First-principles data

1. monoclinic Hf4CoCu (space group C2/m, No. 12), +0.75% axial strain in the [010] direction: PBE DOS within ~0.2 eV of E_F 0.775 states/eV per atom, spin polarization ratio near the Fermi energy 7.81 %, maximum local spin moment 0.799 Bohr magnetons, strain energy 0.526 meV atom⁻¹, uniaxial stress (+ tensile, − compressive) 1.154 GPa
2. monoclinic InTe (indium monotelluride) (space group C2/m, No. 12), pressure: 1.5 GPa: LAK DOS within ~0.2 eV of E_F 0.216 states/eV per atom, average v_F 6.012 10⁵ m/s
3. trigonal RhCo (space group P-3m1, No. 164): r2SCAN DOS within ~0.2 eV of E_F 1.042 states/eV per atom, spin polarization ratio near the Fermi energy -30.72 %, maximum local spin moment 2.048 Bohr magnetons
4. rhombohedral Sc2CoFeO6 (space group R3, No. 146): PET-OMat-S (machine-learned potential) bulk modulus B 176 GPa
5. monoclinic TiIr3O8 (space group P2/m, No. 10): PBE DOS within ~0.4 eV of E_F 0.398 states/eV per atom
6. orthorhombic ordered Hf0.25Ti0.75Si (space group Pmmn, No. 59): LDA (remark: doubtful: it includes the strain energy of another functional's geometry) formation energy from the elements -0.59 eV atom⁻¹
7. tetragonal CdIn2Se4 (cadmium indium selenide) (space group P-42m, No. 111), -1.2% axial strain in the [100] direction: PBEsol (remark: doubtful) ε_s 11.8
8. orthorhombic ordered Ge0.5Si0.5O2 (space group Pmn2_1, No. 31), [001]–[100] shear strain: +3%: PBEsol hole eff. mass (directional harmonic avg.) 1.255 m₀, strain energy 4.309 meV atom⁻¹, shearing stress 5.328 GPa